AlRuY (space group Pnma), (210) facet
functional: r2SCAN+rVV10
specific surface energy: 1.64 J/m^2

CaAl2Si2-type BaCd2As2 (space group P-3m1), (10-11) surface
functional: r2SCAN+rVV10
specific surface energy: 0.53 J/m^2

NbAl (space group Cmmm), (111) surface
functional: r2SCAN
specific surface energy: 1.94 J/m^2

GeHf$_{3}$ (space group P4$_{2}$/n), (111) facet
functional: r2SCAN
specific surface energy: 2.02 J/m^2

Ag$_{2}$CuPS$_{4}$ (space group Pmn2$_{1}$), (210) facet
functional: r2SCAN
specific surface energy: 0.30 J/m^2

BaGe$_{7}$N$_{10}$ (space group Pc), (001) facet
functional: r2SCAN
remark: may be polar
specific surface energy: 1.82 J/m^2

Ca$_{3}$MnNi$_{4}$O$_{32}$S$_{8}$ (space group C2/m), (100) facet
functional: r2SCAN+U
specific surface energy: 0.56 J/m^2

Nd$_{3}$O$_{7}$Sb (space group Cmcm), (110) facet
functional: r2SCAN
specific surface energy: 1.20 J/m^2

La$_{2}$O$_{7}$Pb$_{2}$ (space group Fd-3m), (111) facet
functional: r2SCAN
specific surface energy: 1.01 J/m^2

BaSr7Ta16O48 (space group Cm), (001) surface
functional: r2SCAN
specific surface energy: 1.29 J/m^2

GaNiSn$_{5}$Y$_{2}$ (space group Amm2), (111) facet, treated as non-magnetic
functional: r2SCAN
specific surface energy: 0.90 J/m^2

Al$_{4}$FeSc$_{2}$Si$_{2}$ (space group I4/mmm), (001) facet
functional: r2SCAN
specific surface energy: 1.02 J/m^2

AlGe$_{3}$Sr$_{2}$ (space group Pnma), (210) facet
functional: r2SCAN
specific surface energy: 0.68 J/m^2

Y$_{2}$Ge$_{2}$O$_{7}$ (yttrium digermanate) (space group P2$_{1}$/m), (001) facet
functional: r2SCAN
specific surface energy: 1.00 J/m^2

Rh$_{3}$Te$_{2}$ (space group Cmcm), (021) facet
functional: r2SCAN
specific surface energy: 0.89 J/m^2

GeHf (space group Cmcm), (001) facet
functional: r2SCAN
specific surface energy: 1.52 J/m^2

Hg$_{7}$In$_{32}$IrSe$_{24}$ (space group P1), (-111) facet
functional: r2SCAN+rVV10
specific surface energy: 0.43 J/m^2

Mg2GaSbO6 (space group R3), (0001) surface
functional: r2SCAN
remark: may be polar
specific surface energy: 1.44 J/m^2

MgCr2O4 (space group Fd-3m), (331) surface
functional: r2SCAN+U+rVV10
specific surface energy: 2.50 J/m^2

chalcopyrite AIS (space group I-42d), (211) facet
functional: r2SCAN
specific surface energy: 0.55 J/m^2

Pd$_{4}$Te (space group Fdd2), (100) facet
functional: r2SCAN
specific surface energy: 0.99 J/m^2

6-manganese tetraphosphide, (001) facet, different surface termination, without spin polarization
functional: r2SCAN
specific surface energy: 1.06 J/m^2

Nb3C2 (space group Fddd), (103) surface
functional: r2SCAN
specific surface energy: 2.18 J/m^2

BiCu2O4 (space group I41/a), (213) surface
functional: r2SCAN+rVV10
remark: may be polar
specific surface energy: 1.25 J/m^2

B2 HfRu (space group Pm-3m), (211) facet
functional: r2SCAN
specific surface energy: 2.72 J/m^2

LaO$_{6}$RuSrZn (space group P2$_{1}$), (011) facet
functional: r2SCAN
specific surface energy: 1.17 J/m^2

KNa2BN2 (space group I4/mmm), (101) surface
functional: r2SCAN+rVV10
remark: may be polar
specific surface energy: 0.85 J/m^2

MnRh4 (space group I4/m), (110) surface
functional: r2SCAN
specific surface energy: 2.51 J/m^2

InIrO$_{4}$ (space group P2/c), (11-1) facet
functional: r2SCAN
specific surface energy: 1.03 J/m^2

GeO$_{48}$Pb$_{15}$Sb$_{8}$Tm$_{8}$ (space group P1), (1-10) facet
functional: r2SCAN
specific surface energy: 0.82 J/m^2

AsCoZr$_{2}$ (space group P2$_{1}$/m), (20-1) facet
functional: r2SCAN
specific surface energy: 1.64 J/m^2

Ba$_{16}$Cu$_{32}$O$_{31}$Se (space group Imm2), (010) facet
functional: r2SCAN
specific surface energy: 0.90 J/m^2